Formula  System  Method  Remark  Initial-state contribution to the Ga 1s binding energy shift from the average over Ga atoms in the defect-free film [eV]  Change in the atom's initial-state Ga 1s binding energy on introducing the defect [eV]
amorphous InGaZnO4  Ga atom (bonded to 5 O; 3.96 Å from the defect) at an O vacancy (charge +2; the missing O was bonded to 2 In, 1 Ga and 1 Zn; nearest metals Zn at 2.5 Å, In at 2.5 Å, Ga at 2.7 Å, In at 2.8 Å and Zn at 3.1 Å)  r2SCAN meta-GGA  not checked against measurements; a learned potential made the glass; without the cell's charged background, about 0.2 eV higher per unit of positive charge; with the core hole its sign may differ  0.15  0.01